Calculated properties

Task: estimate the HSE06 result for hydrogen–vacancy complex (one H in V_O) in low-density amorphous InGaZnO4 with ρ = 5.53 g/cm³ (Fermi level at the conduction-band minimum, relative to ½O2 and ½H2) (remark: a learned potential made the glass; not checked against measurements; some of its traps are shallow in r2SCAN, and may ionise in a larger cell).
Answer: site-to-site standard deviation of the formation energy in charge state -1 0.48 eV